Within harmonic phonons (r2SCAN+U, with PBEsol+U's Born charges), rhombohedral Mn4NiO5 in R-3m (element: O) is found to have an RMS displacement of O along one axis at 0 K (r2SCAN+U) of 0.0567 Å and an RMS displacement of O along one axis at 298 K (r2SCAN+U) of 0.077 Å.